Computed values

LDA run on MgHg4S2Se3 in R3m (remark: doubtful: it includes the strain energy of another functional's geometry) finished: formation energy = -0.5 eV per atom
PET-MAD-S 1.6 (machine-learned potential) run on TiPt4SSe9 in P3m1 (remark: doubtful: it includes the strain energy of another functional's geometry) finished: formation energy = -0.6 eV per atom
LDA run on monoclinic WTa2Te3S3 in Cm (remark: doubtful: it includes the strain energy of another functional's geometry) finished: formation energy = -0.7 eV per atom
PBEsol run on cubic Pd3EuB in Pm-3m finished: formation energy = -0.5 eV per atom
LDA run on orthorhombic Al4Pt9Pd3 in Amm2 (remark: doubtful: it includes the strain energy of another functional's geometry) finished: formation energy = -0.7 eV per atom
LDA run on SrAuAg in C2/m finished: formation energy = -0.5 eV per atom
PBEsol run on monoclinic ordered CuInS1.5Te0.5 in C2 finished: formation energy = -0.4 eV per atom
HSE06 run on rhombohedral Ca4As2HBr in R-3m (remark: doubtful: it includes the strain energy of another functional's geometry) finished: formation energy = -1.3 eV per atom
LDA run on hexagonal CoZrGe in P63/mmc finished: formation energy = -0.7 eV per atom
PBEsol run on Y2Ni3AlGe4 in P-4m2 finished: formation energy = -0.7 eV per atom
HSE06 run on trigonal Sn5Ge10C in P3m1 (remark: doubtful: it includes the strain energy of another functional's geometry) finished: formation energy = 0.3 eV per atom
r2SCAN run on orthorhombic Al6AsS4 in Cmcm finished: formation energy = -0.5 eV per atom
optB88-vdW run on hexagonal Ni6NbGe6 in P6/mmm finished: formation energy = -0.2 eV per atom
PET-OMAD-S (machine-learned potential) run on CsBe4As3 in P4/mmm finished: formation energy = -0.3 eV per atom
r2SCAN run on rhombohedral AlGa4N2As3 in R3m finished: formation energy = -0.3 eV per atom
r2SCAN run on rhombohedral Sb2STe2 in R-3m (remark: doubtful: it includes the strain energy of another functional's geometry) finished: formation energy = -0.2 eV per atom